Simulation summary

- (11-20) K4MgCdSn2 surface (P-6m2), 7.8-Å-thick slab: HSE06 theoretical band gap 0.16 eV